Relaxed structures from a DFT study of Cd on Al's site at the Al core of the 90° Shockley partial in AlSb (F-43m)

They can include metastable forms and reference structures, such as a clean host or a free molecule. Learned potentials proposed many of the starting structures, and made any amorphous part.

The defect in the dipole's cell (Al287CdSb288, charge +3), relaxed in r2SCAN:
576
Lattice="21.3824 -21.4636 0.0156 23.9224 21.4636 -0.0279 0 0 17.4789" pbc="T T T"
Sb 17.074 -14.752 0.012
Sb 24.636 -14.75 0.008
Al 19.599 -13.853 0.012
Sb 11.958 -11.193 0.02
Sb 19.563 -11.172 0.011
Sb 27.092 -11.148 0.006
Al 14.493 -10.276 0.007
Al 22.087 -10.281 0.008
Sb 22.124 -7.601 0.009
Sb 29.62 -7.6 0.006
Al 9.376 -6.704 0.006
Al 17.086 -6.716 0.009
Al 24.647 -6.699 0.006
Al 32.132 -6.74 0.024
Sb 32.194 -4.066 0.021
Sb 17.215 -4.031 0.014
Sb 24.776 -4.019 0.004
Al 19.785 -3.137 0.008
Al 27.303 -3.107 -0.003
Sb 3.762 -0.474 0.026
Sb 20.12 -0.469 0.032
Al 22.668 0.462 0.004
Al 15.582 0.708 0.021
Sb 23.014 3.124 0.002
Sb 38.593 3.083 0.011
Al 25.56 4.039 -0.001
Al 41.116 4.034 -0.011
Al 18.113 4.081 -0.009
Sb 33.326 6.642 0.033
Sb 18.184 6.735 0.003
Sb 25.683 6.712 0.001
Al 20.699 7.611 -0.004
Al 28.223 7.593 0.005
Al 35.872 7.561 -0.001
Sb 13.22 10.282 -0.012
Sb 20.721 10.277 0.004
Sb 28.264 10.274 -0.001
Al 15.727 11.142 0.028
Al 23.228 11.18 -0.007
Al 30.799 11.157 0.012
Sb 30.774 13.846 -0.01
Sb 23.186 13.855 -0.011
Al 18.191 14.68 -0.011
Al 25.697 14.747 -0.016
Al 20.553 18.315 -0.022
Al 33.304 3.94 0.087
Sb 15.697 13.796 0.074
Al 34.718 -3.273 0.213
Sb 35.254 -0.664 0.732
Cd 12.04 0.773 1.817
Sb 37.899 -0.665 1.928
Al 13.238 -6.623 2.148
Sb 13.261 -3.899 2.076
Sb 7.651 -0.458 2.148
Sb 31.341 -0.499 2.125
Al 26.463 0.469 2.107
Al 42.808 0.474 2.148
Sb 11.914 3.464 2.1
Al 7.079 4.088 2.108
Al 9.473 7.66 2.144
Sb 18.497 -18.325 2.19
Al 21.006 -17.42 2.192
Sb 20.876 -14.749 2.192
Sb 28.373 -14.719 2.172
Al 15.755 -13.901 2.197
Al 23.384 -13.851 2.19
Sb 15.75 -11.197 2.193
Sb 23.344 -11.178 2.189
Sb 30.829 -11.158 2.182
Al 10.691 -10.271 2.208
Al 18.288 -10.291 2.198
Al 25.85 -10.271 2.191
Al 33.348 -10.339 2.185
Sb 33.338 -7.696 2.189
Sb 10.698 -7.557 2.193
Sb 18.329 -7.599 2.206
Sb 25.88 -7.601 2.187
Al 20.873 -6.712 2.195
Al 28.39 -6.71 2.185
Sb 5.477 -4.032 2.194
Sb 21.004 -4.029 2.201
Sb 28.49 -4.036 2.179
Al 38.263 -3.306 2.188
Al 31.003 -3.172 2.2
Al 8.01 -3.146 2.208
Al 15.896 -3.135 2.159
Al 23.551 -3.116 2.184
Sb 23.897 -0.45 2.169
Al 5.035 0.464 2.168
Al 18.889 0.46 2.204
Sb 4.624 3.123 2.17
Sb 19.246 3.118 2.188
Sb 26.828 3.129 2.17
Al 37.186 3.886 2.192
Al 21.784 4.025 2.183
Al 29.413 3.995 2.178
Al 14.409 4.209 2.207
Sb 37.135 6.604 2.177
Sb 21.91 6.697 2.185
Sb 29.5 6.681 2.182
Sb 14.468 6.837 2.183
Al 32.058 7.546 2.227
Al 16.983 7.642 2.197
Al 24.431 7.607 2.183
Sb 16.983 10.289 2.209
Sb 24.475 10.284 2.182
Sb 32.086 10.253 2.197
Al 19.483 11.173 2.19
Al 26.998 11.176 2.181
Sb 19.437 13.837 2.188
Sb 26.97 13.857 2.173
Al 21.929 14.743 2.176
Al 29.495 14.746 2.175
Sb 21.81 17.416 2.163
Al 24.298 18.326 2.157
Sb 23.955 21 2.162
Al 35.834 -6.849 2.301
Sb 16.273 -0.458 2.269
Sb 34.537 3.034 2.322
Sb 35.796 -4.2 2.427
Al 33.79 0.456 2.655
Al 38.913 0.455 4.23
Sb 12.451 -0.456 4.278
Sb 27.584 -0.452 4.326
Sb 41.502 -0.462 4.269
Al 1.28 0.464 4.345
Al 30.092 0.463 4.253
Al 41.112 4.025 4.339
Al 10.767 4.208 4.335
Sb 25.571 17.418 4.344
Al 20.555 18.335 4.341
Sb 22.271 -18.336 4.373
Al 24.762 -17.423 4.372
Sb 17.071 -14.762 4.374
Sb 24.634 -14.758 4.374
Al 19.598 -13.864 4.374
Al 27.125 -13.854 4.369
Sb 11.958 -11.206 4.387
Sb 19.566 -11.185 4.374
Sb 27.079 -11.192 4.371
Al 14.484 -10.256 4.368
Al 22.09 -10.29 4.372
Al 29.575 -10.304 4.367
Sb 29.572 -7.656 4.369
Sb 22.129 -7.612 4.37
Sb 14.501 -7.541 4.352
Al 32.094 -6.882 4.374
Al 17.06 -6.672 4.381
Al 24.648 -6.703 4.368
Al 9.428 -6.635 4.385
Sb 32.089 -4.25 4.361
Sb 39.49 -4.099 4.401
Sb 17.144 -3.971 4.389
Sb 24.774 -4.029 4.362
Sb 9.433 -3.905 4.381
Al 4.155 -3.15 4.372
Al 12.071 -3.121 4.36
Al 19.74 -3.118 4.372
Al 27.295 -3.122 4.359
Sb 3.828 -0.47 4.353
Sb 20.058 -0.447 4.413
Al 22.653 0.46 4.36
Al 8.308 0.691 4.402
Sb 15.523 3.142 4.36
Sb 23.018 3.121 4.36
Sb 30.662 3.092 4.389
Sb 38.569 3.111 4.357
Sb 8.28 3.301 4.364
Al 18.053 4.023 4.382
Al 25.566 4.031 4.352
Sb 33.32 6.63 4.44
Sb 18.163 6.694 4.381
Sb 25.691 6.709 4.361
Sb 10.703 6.842 4.36
Al 35.872 7.545 4.371
Al 20.678 7.589 4.372
Al 28.232 7.599 4.362
Al 13.219 7.672 4.372
Sb 13.209 10.313 4.376
Sb 20.714 10.259 4.37
Sb 28.279 10.288 4.362
Al 15.734 11.125 4.404
Al 23.219 11.17 4.368
Al 30.817 11.185 4.373
Sb 15.715 13.769 4.446
Sb 23.182 13.847 4.361
Sb 30.815 13.889 4.36
Al 18.191 14.698 4.383
Al 25.691 14.74 4.357
Al 15.055 0.498 4.465
Al 33.29 3.926 4.507
Al 34.511 -3.299 4.604
Sb 34.006 -0.68 5.141
Sb 31.349 -0.667 6.305
Sb 15.771 -11.166 6.548
Sb 18.344 -7.593 6.545
Al 20.884 -6.707 6.549
Sb 21.013 -4.029 6.539
Al 30.955 -3.296 6.534
Al 23.557 -3.117 6.543
Sb 23.896 -0.452 6.531
Sb 37.908 -0.51 6.467
Al 26.432 0.484 6.522
Al 42.79 0.462 6.454
Al 11.839 0.72 6.503
Sb 4.614 3.131 6.549
Sb 26.806 3.142 6.545
Al 21.795 4.021 6.546
Al 29.374 4.026 6.546
Al 24.44 7.602 6.547
Al 9.465 7.688 6.549
Sb 24.479 10.28 6.55
Al 27.002 11.169 6.548
Sb 26.969 13.851 6.541
Al 29.493 14.736 6.543
Al 21.932 14.752 6.544
Sb 21.815 17.428 6.529
Al 24.305 18.337 6.529
Sb 23.977 21.013 6.492
Sb 18.474 -18.336 6.552
Al 20.992 -17.433 6.556
Sb 20.865 -14.76 6.561
Sb 28.367 -14.699 6.573
Al 15.8 -13.854 6.56
Al 23.375 -13.864 6.561
Sb 23.333 -11.19 6.559
Sb 30.825 -11.132 6.562
Al 10.691 -10.277 6.574
Al 18.306 -10.278 6.554
Al 25.838 -10.287 6.553
Al 33.343 -10.305 6.58
Sb 33.335 -7.661 6.585
Sb 10.699 -7.564 6.572
Sb 25.861 -7.62 6.555
Al 35.843 -6.837 6.64
Al 13.252 -6.665 6.57
Al 28.37 -6.746 6.555
Sb 28.44 -4.085 6.552
Sb 5.467 -4.042 6.556
Sb 13.308 -3.955 6.582
Al 7.996 -3.157 6.552
Al 38.227 -3.189 6.563
Al 15.905 -3.052 6.602
Sb 7.556 -0.475 6.622
Al 4.984 0.469 6.55
Al 18.792 0.464 6.606
Sb 19.264 3.113 6.559
Sb 11.945 3.326 6.551
Al 37.283 4.009 6.578
Al 7.061 4.11 6.598
Al 14.472 4.146 6.572
Sb 21.918 6.697 6.553
Sb 29.486 6.704 6.555
Sb 37.195 6.692 6.554
Sb 14.451 6.787 6.552
Al 16.969 7.62 6.571
Al 32.039 7.576 6.596
Sb 16.977 10.272 6.588
Sb 32.078 10.272 6.567
Al 19.482 11.152 6.557
Sb 19.449 13.813 6.553
Sb 35.81 -4.188 6.716
Sb 16.155 -0.363 6.739
Sb 34.743 3.084 6.697
Al 35.477 0.501 7.019
Sb 27.749 -0.446 8.643
Al 39.164 0.445 8.597
Al 30.348 0.459 8.604
Sb 22.256 -18.34 8.741
Sb 17.075 -14.754 8.748
Sb 24.634 -14.753 8.745
Al 19.601 -13.856 8.748
Al 27.112 -13.805 8.748
Sb 19.564 -11.175 8.743
Sb 27.088 -11.144 8.742
Al 14.499 -10.295 8.743
Al 22.088 -10.281 8.743
Al 29.59 -10.247 8.742
Sb 14.545 -7.601 8.726
Sb 22.125 -7.601 8.739
Sb 29.616 -7.587 8.746
Al 17.092 -6.708 8.735
Al 24.647 -6.698 8.739
Sb 39.485 -4.122 8.721
Sb 17.223 -4.024 8.723
Sb 24.775 -4.018 8.732
Al 11.819 -3.147 8.69
Al 19.79 -3.13 8.73
Al 27.301 -3.105 8.728
Sb 11.117 -0.522 8.669
Sb 20.151 -0.467 8.702
Sb 41.674 -0.467 8.677
Al 1.274 0.459 8.727
Al 22.684 0.464 8.703
Sb 23.026 3.126 8.731
Sb 30.692 3.113 8.705
Sb 38.595 3.084 8.749
Sb 8.317 3.176 8.748
Al 25.566 4.04 8.732
Al 41.12 4.033 8.725
Sb 25.686 6.713 8.737
Sb 10.715 6.823 8.72
Al 20.717 7.631 8.742
Al 28.224 7.594 8.743
Al 35.871 7.559 8.74
Al 13.227 7.653 8.743
Sb 13.218 10.292 8.736
Sb 20.734 10.294 8.745
Sb 28.263 10.275 8.74
Al 23.239 11.193 8.735
Sb 30.768 13.842 8.739
Sb 23.196 13.868 8.73
Al 18.193 14.683 8.73
Al 25.707 14.759 8.728
Sb 25.593 17.437 8.716
Al 20.557 18.317 8.717
Al 24.745 -17.427 8.753
Sb 11.959 -11.196 8.763
Al 9.369 -6.718 8.761
Al 32.132 -6.737 8.763
Sb 32.193 -4.064 8.76
Sb 9.279 -4.031 8.769
Al 4.184 -3.131 8.754
Sb 3.854 -0.452 8.777
Al 8.652 0.516 8.848
Sb 15.659 3.285 8.765
Al 33.302 3.939 8.826
Al 18.153 4.107 8.752
Al 10.747 4.187 8.762
Sb 33.325 6.641 8.773
Sb 18.213 6.756 8.753
Al 15.728 11.145 8.773
Al 30.797 11.154 8.754
Sb 15.698 13.798 8.816
Al 34.717 -3.272 8.953
Al 15.091 0.702 9.053
Sb 35.253 -0.663 9.473
Al 12.794 0.708 10.301
Sb 37.9 -0.663 10.665
Sb 13.348 -3.937 10.805
Al 26.475 0.47 10.835
Sb 18.498 -18.324 10.928
Al 21.008 -17.42 10.932
Sb 20.875 -14.748 10.93
Sb 28.36 -14.7 10.917
Al 15.757 -13.907 10.935
Al 23.382 -13.85 10.93
Sb 15.755 -11.207 10.932
Sb 23.341 -11.176 10.927
Sb 30.821 -11.135 10.92
Al 18.293 -10.296 10.931
Al 25.845 -10.267 10.93
Al 33.344 -10.328 10.93
Sb 33.337 -7.687 10.93
Sb 18.338 -7.606 10.929
Sb 25.875 -7.595 10.925
Sb 10.712 -7.546 10.942
Al 20.878 -6.712 10.927
Al 28.382 -6.698 10.923
Al 13.268 -6.646 10.878
Sb 5.497 -4.008 10.947
Sb 21.013 -4.03 10.924
Sb 28.483 -4.025 10.918
Al 38.264 -3.303 10.927
Al 30.998 -3.168 10.939
Al 15.982 -3.085 10.892
Al 23.558 -3.114 10.916
Sb 16.573 -0.461 10.938
Sb 31.332 -0.495 10.864
Sb 23.917 -0.448 10.879
Al 19.064 0.455 10.928
Al 42.825 0.477 10.877
Sb 4.601 3.121 10.919
Sb 19.315 3.125 10.928
Sb 26.834 3.132 10.906
Sb 11.957 3.207 10.878
Al 37.186 3.885 10.931
Al 21.825 4.038 10.924
Al 29.415 3.998 10.917
Al 7.042 4.109 10.903
Al 14.399 4.198 10.905
Sb 37.136 6.602 10.917
Sb 21.934 6.709 10.925
Sb 29.504 6.685 10.921
Sb 14.464 6.829 10.939
Al 16.98 7.636 10.936
Al 24.449 7.619 10.924
Al 9.457 7.687 10.891
Sb 24.487 10.296 10.923
Sb 32.091 10.258 10.938
Al 19.483 11.175 10.93
Al 27.008 11.189 10.923
Sb 19.439 13.84 10.928
Sb 26.982 13.871 10.917
Al 21.932 14.748 10.917
Al 29.505 14.769 10.925
Sb 21.813 17.42 10.903
Al 24.301 18.332 10.898
Sb 23.98 21.008 10.885
Al 10.695 -10.262 10.951
Al 35.834 -6.844 11.042
Al 8.016 -3.062 10.981
Al 5.089 0.469 10.983
Al 32.061 7.55 10.968
Sb 16.983 10.285 10.951
Sb 7.678 -0.382 11.135
Sb 34.535 3.033 11.061
Sb 35.796 -4.196 11.167
Al 33.784 0.457 11.394
Sb 12.851 -0.43 12.751
Al 12.17 -3.03 13.025
Sb 41.507 -0.46 12.997
Al 30.085 0.464 12.996
Al 38.916 0.456 12.965
Sb 15.58 3.136 13.049
Al 10.712 4.185 13.044
Sb 22.261 -18.334 13.119
Al 24.751 -17.422 13.123
Sb 17.072 -14.761 13.116
Sb 24.627 -14.755 13.116
Al 19.599 -13.862 13.114
Al 27.117 -13.845 13.116
Sb 11.962 -11.206 13.127
Sb 19.566 -11.182 13.114
Sb 27.072 -11.183 13.113
Al 14.491 -10.266 13.108
Al 22.089 -10.286 13.113
Al 29.565 -10.286 13.102
Sb 14.518 -7.557 13.089
Sb 22.126 -7.607 13.112
Sb 29.565 -7.641 13.107
Al 32.09 -6.876 13.115
Al 17.079 -6.695 13.112
Al 24.645 -6.699 13.11
Al 9.455 -6.569 13.124
Sb 32.086 -4.245 13.101
Sb 39.491 -4.097 13.14
Sb 17.19 -4.004 13.109
Sb 24.769 -4.023 13.104
Sb 9.493 -3.827 13.123
Al 4.15 -3.136 13.117
Al 19.778 -3.126 13.111
Al 27.291 -3.117 13.103
Sb 3.802 -0.462 13.117
Sb 20.206 -0.467 13.134
Sb 27.573 -0.446 13.072
Al 1.269 0.466 13.092
Al 15.331 0.462 13.078
Al 22.749 0.461 13.106
Sb 23.048 3.129 13.107
Sb 30.66 3.093 13.13
Sb 38.57 3.111 13.096
Sb 8.241 3.268 13.095
Al 18.082 4.035 13.095
Al 25.587 4.04 13.097
Al 41.114 4.025 13.079
Sb 18.181 6.701 13.115
Sb 25.706 6.719 13.102
Sb 10.715 6.827 13.051
Al 35.872 7.545 13.111
Al 20.69 7.597 13.106
Al 28.244 7.612 13.103
Al 13.212 7.684 13.107
Sb 13.21 10.323 13.117
Sb 20.719 10.265 13.108
Sb 28.293 10.302 13.102
Al 15.733 11.129 13.142
Al 23.223 11.176 13.107
Al 30.83 11.209 13.113
Sb 23.184 13.85 13.101
Sb 30.843 13.918 13.1
Al 18.192 14.7 13.122
Al 25.691 14.745 13.098
Sb 25.57 17.42 13.085
Al 20.555 18.337 13.079
Al 33.289 3.926 13.247
Sb 33.321 6.63 13.18
Sb 15.717 13.773 13.185
Al 34.508 -3.296 13.344
Al 8.843 0.681 13.379
Sb 34.002 -0.677 13.881
Al 11.208 0.724 14.458
Sb 31.344 -0.666 15.047
Sb 37.911 -0.509 15.203
Al 42.774 0.461 15.193
Sb 11.893 3.218 15.195
Al 14.372 4.092 15.189
Al 9.461 7.691 15.233
Sb 23.949 21.009 15.228
Sb 18.469 -18.335 15.296
Al 20.986 -17.429 15.3
Sb 20.862 -14.756 15.304
Sb 28.365 -14.701 15.311
Al 15.8 -13.851 15.303
Al 23.373 -13.86 15.302
Sb 15.771 -11.161 15.295
Sb 23.331 -11.186 15.302
Sb 30.823 -11.129 15.282
Al 10.695 -10.265 15.308
Al 18.308 -10.279 15.299
Al 25.837 -10.284 15.297
Al 33.34 -10.302 15.317
Sb 33.334 -7.658 15.324
Sb 10.711 -7.55 15.301
Sb 18.345 -7.595 15.296
Sb 25.858 -7.616 15.298
Al 20.885 -6.709 15.298
Al 28.368 -6.746 15.3
Al 13.263 -6.648 15.288
Sb 28.437 -4.084 15.295
Sb 5.478 -4.038 15.285
Sb 21.018 -4.03 15.296
Sb 13.325 -3.939 15.283
Al 30.953 -3.295 15.276
Al 38.227 -3.188 15.302
Al 7.99 -3.085 15.28
Al 15.942 -3.141 15.322
Al 23.563 -3.116 15.295
Sb 16.396 -0.473 15.316
Sb 23.908 -0.451 15.313
Al 4.944 0.466 15.329
Al 18.973 0.459 15.308
Al 26.44 0.486 15.285
Sb 4.612 3.134 15.293
Sb 19.276 3.122 15.288
Sb 26.811 3.144 15.295
Al 21.808 4.029 15.287
Al 29.378 4.029 15.291
Al 37.284 4.009 15.317
Al 7.068 4.106 15.301
Sb 14.438 6.745 15.269
Sb 21.925 6.702 15.29
Sb 29.49 6.708 15.297
Sb 37.196 6.692 15.294
Al 16.949 7.602 15.293
Al 24.445 7.605 15.287
Al 32.042 7.582 15.335
Sb 16.969 10.258 15.323
Sb 24.482 10.281 15.288
Sb 32.084 10.279 15.304
Al 19.475 11.143 15.293
Al 27.005 11.172 15.286
Sb 19.443 13.805 15.292
Sb 26.973 13.852 15.278
Al 21.926 14.746 15.283
Al 29.495 14.746 15.276
Sb 21.807 17.423 15.268
Al 24.295 18.333 15.266
Al 35.843 -6.835 15.378
Sb 7.45 -0.448 15.356
Sb 34.744 3.084 15.436
Sb 35.81 -4.186 15.454
Al 35.479 0.501 15.756
Sb 11.415 -0.45 16.935
Al 39.16 0.445 17.339
Al 11.816 -3.076 17.365
Sb 41.668 -0.469 17.42
Sb 27.753 -0.449 17.401
Al 8.849 0.465 17.412
Al 30.351 0.459 17.351
Sb 8.335 3.127 17.443
Sb 30.695 3.113 17.448
Al 10.719 4.221 17.356
Sb 10.702 6.849 17.412
Sb 22.255 -18.336 17.485
Al 24.747 -17.422 17.482
Al 27.12 -13.808 17.481
Al 29.598 -10.264 17.478
Sb 14.528 -7.574 17.471
Sb 39.482 -4.125 17.46
Sb 9.295 -4.016 17.469
Al 4.17 -3.143 17.475
Al 1.214 0.456 17.475
Sb 15.55 3.312 17.454
Al 13.223 7.64 17.454
Sb 25.581 17.424 17.451
